DFT results

compound  symmetry  system  method  result
TiN  Fm-3m  ordered substitutional alloy with Ir occupying 1/8 of the Ti sites, neutral Ti7IrN8 cell of symmetry Fm-3m, in tension along [100], other stresses relaxed  DFT-PBEsol  Cauchy stress at 1% tensile strain 3.73 GPa; Cauchy stress at 2.5% tensile strain 6.18 GPa; Cauchy stress at 5% tensile strain 9.11 GPa; Cauchy stress at 7.5% tensile strain 11.5 GPa; Cauchy stress at 10% tensile strain 14.7 GPa; Cauchy stress at 12.5% tensile strain 18.6 GPa
GaSb  F-43m  under uniaxial tension along [221], all other stress components relaxed  DFT-r2SCAN  Cauchy stress at 1% tensile strain 0.93 GPa; Cauchy stress at 2.5% tensile strain 2.28 GPa; Cauchy stress at 5% tensile strain 4.32 GPa; Cauchy stress at 7.5% tensile strain 6.02 GPa; Cauchy stress at 10% tensile strain 7.40 GPa; Cauchy stress at 12.5% tensile strain 8.51 GPa
WC  P-6m2  WC-type, uniaxial strain perpendicular to (0001), lateral lattice parameters fixed  DFT-r2SCAN  Cauchy stress at 1.2% tensile strain 11.6 GPa; Cauchy stress at 3% tensile strain 27.4 GPa; Cauchy stress at 6% tensile strain 49.8 GPa; Cauchy stress at 9% tensile strain 67.9 GPa; Cauchy stress at 12% tensile strain 82.3 GPa
TaAl3  I4/mmm  D022 structure, in uniaxial strain normal to (100), lateral lattice held  DFT-r2SCAN  Cauchy stress at 1.2% tensile strain 3.19 GPa; Cauchy stress at 3% tensile strain 7.63 GPa; Cauchy stress at 6% tensile strain 14.2 GPa; Cauchy stress at 9% tensile strain 19.7 GPa; Cauchy stress at 12% tensile strain 24.1 GPa; Cauchy stress at 15% tensile strain 27.5 GPa
InP  F-43m  ordered substitutional alloy with Al occupying 1/8 of the In sites, neutral In7AlP8 supercell, space group F-43m, uniaxial tension along [111], all other stress components relaxed  DFT-r2SCAN  Cauchy stress at 1% tensile strain 1.18 GPa; Cauchy stress at 2.5% tensile strain 2.90 GPa; Cauchy stress at 5% tensile strain 5.66 GPa; Cauchy stress at 7.5% tensile strain 8.21 GPa; Cauchy stress at 10% tensile strain 10.4 GPa; Cauchy stress at 12.5% tensile strain 12.0 GPa